Formula & Symmetry & Functional & Result \\
\hline
CaV(CO3)2 & R-3 & r2SCAN+U & ⟨V_Bader⟩(Ca) 11.9 Å³; ⟨V_Bader⟩(V) 10.3 Å³; ⟨V_Bader⟩(C) 3.1 Å³; ⟨V_Bader⟩(O) 13.6 Å³ \\
Ca2InSn & P4/mmm & DFT-r2SCAN & shortest Ca–In bond length 3.36 Å; shortest Ca–Sn bond length 3.36 Å \\
Sc3Ir2Pd & P4/mmm & DFT-r2SCAN & R(450 nm) 34 %; R(550 nm) 48 %; R(633 nm) 60 %; R(650 nm) 62 % \\
Cs2TaI2Cl4 & I4/mmm & r2SCAN+rVV10 & effective DOS Nv (T = 300 K) 2e+19 cm⁻³; splitting between the top valence band and the next same-spin band 2.53 eV; energy separation between the spin-up and spin-down valence-band maxima 2.10 eV \\